* anion dissociation (LaCl3(OH2)⁻ → LaCl2(OH2) + Cl⁻, gas phase): ωB97M-V//ωB97X-D3(BJ) (remark: not checked against measurements) dissociation energy at 0 K 2.84 eV
* the gas-phase dissociation ZrCl(NMe2)2⁺ → Zr(NMe2)2 + Cl⁺: ωB97M-V//ωB97X-D3(BJ) (remark: not checked against measurements; a ground state's spin is unsure; spin-contaminated) dissociation energy at 0 K 12.50 eV
* gas-phase dissociation MgH(iPr)⁺ → MgH + iPr⁺: ωB97M-V//ωB97X-D3(BJ) (remark: not checked against measurements) dissociation energy at 0 K 1.92 eV
* the gas-phase dissociation TeCl(NCO)⁻ → Te(NCO)⁻ + Cl: ωB97M-V//ωB97X-D3(BJ) (remark: not checked against measurements) dissociation energy at 0 K 2.75 eV
* the gas-phase dissociation CH3Cl⁻ (in loosely held pieces) → CH3 + Cl⁻: ωB97M-V//ωB97X-D3(BJ) (remark: not checked against measurements) dissociation energy at 0 K 0.16 eV
* the gas-phase dissociation In(SiCl3)Cl2⁻ → InCl2 + SiCl3⁻: ωB97M-V//ωB97X-D3(BJ) (remark: not checked against measurements) dissociation energy at 0 K 1.95 eV
* gas-phase dissociation PH(tBu)⁻ → P(tBu) + H⁻: ωB97M-V//ωB97X-D3(BJ) (remark: not checked against measurements) dissociation energy at 0 K 3.62 eV
* cleavage of free TaClBr⁺ into TaCl and Br with the charge retained on the Br fragment: ωB97M-V//ωB97X-D3(BJ) (remark: not checked against measurements; includes a large, rough spin-orbit shift; a ground state's spin is unsure) dissociation energy at 0 K 8.22 eV